First-principles data

Task: estimate the N12-SX result for Ca2LaAg2Al7 [R-3m].
Answer: N(E) within ~0.4 eV of E_F 0.313 states/eV per atom